Computed values

At the HSE06 level, SnAu2MgO4 (space group No. 10) shows a net magnetization of 0.00 μ_B/atom.
At the r²SCAN level, Os3RhTe8 (space group No. 148) shows a K0 of 127 GPa.
At the r²SCAN level, Co5Cr2W2TiGe5 (space group No. 44) shows a V/N of 14.4 Å^3/atom.
At the r²SCAN level, the (0001) surface of HfC3 (space group P-3) (remark: on (0001), nearest to C) shows a r²SCAN barrier height Eb for dissociative chemisorption of gaseous H2O of 2.44 eV, a dissociation barrier of adsorbed H2O (r2SCAN) of 2.54 eV and a transition-state (TS) energy for H2O splitting at the r2SCAN level of 2.44 eV.
According to r2SCAN+rVV10, CsGaSe2O8 (space group No. 12) has a net magnetization of 0.00 μ_B/atom.
According to r²SCAN, BiInSn6Te8 (space group Immm) has a V/N of 32.4 Å^3/atom.
According to r2SCAN, from the Fermi surface, MoIr2 (space group Cmcm) has a mean plasma energy ħω_p of 6.00 eV.
According to r²SCAN, CaLaAlHfO6 (space group Pc) has a calculated density of 6.71 g/cm^3, an E_compound − E_competing phases of 42 meV/atom and an atomisation energy per atom of 6.90 eV atom⁻¹.